Computed values

- MgZnO2 (Pmc21) with 6.25% of the Zn sites occupied by Ga (1.3×10²¹ cm⁻³), ordered alloy, periodic array of neutral dopants, at the undoped r2SCAN lattice, site symmetry m: r²SCAN (remark: not checked against measurements) avg. NN bond length at the Ga atom 1.882 Å, distance from Ga to its closest neighboring atom 1.875 Å, longest bond length around Ga 1.889 Å, shift of Ga away from its nominal lattice site 0.00 Å, mean undoped-host bond length at the substitution site 1.982 Å